* Pt7Au (Fm-3m, #225): TM atomic volume 15.3 Å^3/atom
* LiLuSeTe (P3m1): MVS theoretical VBM–CBM gap 2.47 eV
* germanium disulfide (Fdd2, #43), +3% shear deformation between [001] and [010]: r²SCAN (remark: without LO-TO splitting) highest-frequency Γ mode without LO–TO splitting 434 1/cm
* Ca2SSe (P4/mmm), +1.5% biaxial strain in the (001) plane: HSE06+BSE RI at 589 nm (incl. excitons) 2.465